Calculated properties

| Formula | Space group | Functional | Energy of exfoliation [meV Å⁻²] | Exfoliation energy E_exf (dispersion term omitted) [meV Å⁻²] |
|---|---|---|---|---|
| Cr2PtO8 | P-3, no. 147 | r2SCAN+rVV10 | 18.9 | 5.9 |